Crystal & System & Method & Remark & E$_{TS}$ relative to the gas-phase reactant [eV] \\
\hline
bond-breaking step CH$_3$OH* → CH$_3$O* + hydrogen adatom on molybdenum (321) with a preadsorbed CH$_2$CHCH$_2$ density of 2.7 nm⁻² & 1.11 nm² cell & RPBE//rev-vdW-DF2 & any barrier to entering the layer is left out & 0.24 \\
elementary step CH$_3$OH* → CH$_2$OH* + H* on EtCp-covered Ru(10-15) (1.8 EtCp nm⁻²) & 1.69 nm² cell & rev-vdW-DF2 & this method missed its lab check on clean surfaces' barriers; any barrier to entering the layer is left out & -0.19 \\
reaction Rh(acac)(cod)* → Rh(cod)* + acac* on Rh(211) precovered with 11.2 B per nm² & 1.78 nm² cell, acac: acetylacetonate, cod: 1,5-cyclooctadiene & rev-vdW-DF2 & this method missed its lab check on clean surfaces' barriers & -2.65 \\
SiH(CH$_3$)$_3$* dissociation to Si(CH$_3$)$_3$* + H* on Cl/Ir(111) with 7.8 Cl atoms/nm² & 1.03 nm² cell & RPBE//rev-vdW-DF2 & the search may have missed a lower arrangement of the layer; any barrier to entering the layer is left out & 1.78 \\